DFT results

* orthorhombic GeSe(100)/orthorhombic InSbS3(001) interface: r2SCAN+rVV10 work of separation 0.264 J/m², shortest distance across 3.36 Å, interface dipole 0.0782 eV
* rhombohedral NaErS2(0001) with an orthorhombic Ag3PS4(010) overlayer: r2SCAN+rVV10 with HSE06 band edges (remark: 4f levels left out) valence offset (film less substrate) 0.366 eV, conduction offset (film less substrate) -0.476 eV